DFT results

| Formula | Symmetry | System | Functional | Result |
|---|---|---|---|---|
| MgAu3Zn4 | C2/m | (0 1 0) surface, 7.3 Å thick | DFT (r2SCAN) | mean nearest-neighbour distance 2.611 Å; distance between the top and bottom atomic planes of the slab 6.222 Å; smallest interatomic separation 2.566 Å |
| Zn2GaNO2 | Cmc21 | (100) surface, 9.6 Å film | hybrid DFT (HSE06) | mean nearest-neighbour distance 1.911 Å; distance between the top and bottom atomic planes of the slab 7.838 Å; smallest interatomic separation 1.875 Å |
| Cu2Sn3 | - | slab cut parallel to the (0001) plane, around 13 angstroms thick, outermost tin swapped out for aluminum | DFT-PBEsol | mean nearest-neighbour distance 2.594 Å; vertical height h between the lowest and highest atoms 9.914 Å; d_NN between a substituted site and the rest of the film 2.560 Å |
| Ir2Pt | Cmcm | (001) surface, 9.6 Å film | DFT (r2SCAN) | mean nearest-neighbour distance 2.657 Å; distance between the top and bottom atomic planes of the slab 7.734 Å; smallest interatomic separation 2.623 Å |
| Cs2AgCuO4 | Amm2 | (0 1 0) surface, 13.0 Å thick | hybrid DFT (HSE06) | mean nearest-neighbour distance 2.109 Å; distance between the top and bottom atomic planes of the slab 10.61 Å; smallest interatomic separation 1.820 Å |
| La3ScO6 | Amm2 | (0 1 0) surface, 4.7 Å thick | hybrid DFT (HSE06) | mean nearest-neighbour distance 2.038 Å; distance between the top and bottom atomic planes of the slab 3.285 Å; smallest interatomic separation 1.857 Å |
| CaCu4P2 | P42/mnm | (0 0 1) surface, 7.5 Å thick | DFT (r2SCAN) | mean nearest-neighbour distance 2.363 Å; distance between the top and bottom atomic planes of the slab 5.928 Å; smallest interatomic separation 2.262 Å |
| SrZn2Al2 | - | slab cut parallel to the (100) plane, ca. 8 Å thick, in the ordered crystal's own setting, outermost Al sites occupied by Si | DFT-PBEsol | mean nearest-neighbour distance 2.702 Å; vertical height h between the lowest and highest atoms 6.513 Å; d_NN between a substituted site and the rest of the film 2.513 Å |